When H diffusion toward the bulk at the Ru(10-10) surface (the most weakly bound atom of an adsorbed layer of 10.1 H atoms/nm² (7 per cell), with the others left on the surface, from its most stable site on the surface to that up to 2.15 Å deep, no tunneling) is calculated with rev-vdW-DF2 + harmonic transition-state theory (remark: not checked against measurements), the log₁₀[k(200 °C)/s⁻¹] is 1.4, the log₁₀[k(300 °C)/s⁻¹] is 3.4 and the log₁₀[k(400 °C)/s⁻¹] is 4.8.
When hydrogen diffusion from below toward the Pd(111) surface (the most weakly bound atom of an adsorbed layer of 10.1 H atoms/nm² (6 per cell), with the others left on the surface, from its most stable site 2.15 to 4.3 Å deep to that up to 2.15 Å deep, no tunneling) is calculated with BEEF-vdW + harmonic transition-state theory on rescaled rev-vdW-DF2 geometries and vibrations (remark: not checked against measurements), the log₁₀[k(200 °C)/s⁻¹] is 10.1, the log₁₀[k(300 °C)/s⁻¹] is 10.4 and the log₁₀[k(400 °C)/s⁻¹] is 10.7.